formula  case  theory  remark  In 1s binding energy shift without final-state effects, relative to the In average in the defect-free film [eV]  initial-state In 1s core-level shift (CLS) from the same atom's binding energy in the pristine structure [eV]
amorphous InGaZnO₄ cooled from the melt at 3 K/ps  In atom (bonded to 5 O; to 6 O without the defect; 2.52 Å from the defect) at interstitial H (charge -1; as a hydroxyl; nearest metals Ga at 2.4 Å, In at 2.5 Å, In at 2.8 Å, In at 3.2 Å and Zn at 3.3 Å)  r2SCAN  not checked against measurements; a learned potential made the glass; it may ionize in a larger cell; metals trap two of the electrons, and in HSE06 such forms are almost never as stable as charge +1; includes a lasting rearrangement of the glass; without the cell's charged background, about 0.2 eV higher per unit of positive charge; with the core hole its sign may differ  0.14  0.00
amorphous multicomponent oxide with In, Ga and Zn cations in a mole ratio of 5:1:3  In atom (bonded to 5 O; to 6 O without the defect; 2.49 Å from the defect) at an O vacancy holding one H (charge +1; as H on metal; the missing O was bonded to 3 In and 1 Zn; nearest metals In at 1.9 Å, In at 2.5 Å, In at 2.5 Å, Zn at 2.6 Å and In at 3.3 Å)  r2SCAN  not checked against measurements; a learned potential made the glass; includes a lasting rearrangement of the glass; without the cell's charged background, about 0.2 eV higher per unit of positive charge; with the core hole its sign may differ  -0.23  0.17
amorphous multicomponent oxide with In, Ga and Zn cations in a mole ratio of 1:1:4  In atom (bonded to 5 O; 2.92 Å from the defect) at interstitial H (charge +1; as a hydroxyl; nearest metals Zn at 2.5 Å, In at 2.6 Å, Ga at 2.7 Å, In at 2.8 Å and Zn at 2.9 Å)  r2SCAN  not checked against measurements; a learned potential made the glass; without the cell's charged background, about 0.2 eV higher per unit of positive charge; with the core hole its sign may differ  0.37  0.01
amorphous multicomponent oxide with In, Ga and Zn cations in a mole ratio of 2:1:1  In atom (bonded to 5 O; to 6 O without the defect; 2.59 Å from the defect) at interstitial H (charge -1; as a hydroxyl; nearest metals In at 2.5 Å, Zn at 2.6 Å, Ga at 2.6 Å, In at 2.6 Å and In at 3.0 Å)  r2SCAN  not checked against measurements; a learned potential made the glass; it may ionize in a larger cell; metals trap two of the electrons, and in HSE06 such forms are almost never as stable as charge +1; includes a lasting rearrangement of the glass; without the cell's charged background, about 0.2 eV higher per unit of positive charge; with the core hole its sign may differ  0.17  -0.02
amorphous In-Ga-Zn oxide (In:Ga:Zn = 4:2:3)  In atom (bonded to 6 O; 3.96 Å from the defect) at interstitial H (charge +1; as a hydroxyl; nearest metals In at 2.6 Å, In at 2.6 Å, In at 2.7 Å, Ga at 2.8 Å and In at 3.0 Å)  r2SCAN  not checked against measurements; a learned potential made the glass; without the cell's charged background, about 0.2 eV higher per unit of positive charge; with the core hole its sign may differ  -0.05  0.04
amorphous multicomponent oxide with In, Ga and Zn cations in a mole ratio of 3:1:1  In atom (bonded to 5 O; 3.63 Å from the defect) at an O vacancy holding two H (charge +2; as one H on metal and a hydroxyl; the missing O was bonded to 2 In and 2 Zn; nearest metals In at 2.0 Å, Zn at 2.2 Å, In at 2.4 Å, Zn at 2.7 Å and Zn at 3.1 Å)  r2SCAN  not checked against measurements; a learned potential made the glass; without the cell's charged background, about 0.2 eV higher per unit of positive charge; with the core hole its sign may differ  -0.02  0.01
amorphous indium zinc oxide with an atomic In:Zn ratio of 1:1  In atom (bonded to 5 O; 3.34 Å from the defect) at interstitial H (charge -1; as a hydroxyl; nearest metals In at 2.3 Å, In at 2.7 Å, Zn at 2.8 Å, In at 2.8 Å and Zn at 3.0 Å)  r2SCAN  not checked against measurements; a learned potential made the glass; it may ionize in a larger cell; metals trap two of the electrons, and in HSE06 such forms are almost never as stable as charge +1; includes a lasting rearrangement of the glass; without the cell's charged background, about 0.2 eV higher per unit of positive charge; with the core hole its sign may differ  0.33  0.24
amorphous indium gallium oxide with an atomic In:Ga ratio of 1:1  In atom (neighbours O at 2.12, 2.12, 2.14 and 2.27 Å; H at 1.78 and 2.34 Å; nearest metal Ga at 3.07 Å; 1.78 Å from the defect) at an O vacancy holding two H (charge 0; as two H on metals; the missing O was bonded to 2 In and 1 Ga; nearest metals Ga at 1.9 Å, In at 2.1 Å, In at 2.2 Å, Ga at 3.6 Å and In at 3.7 Å)  r2SCAN  not checked against measurements; a learned potential made the glass; with the core hole its sign may differ  0.02  0.02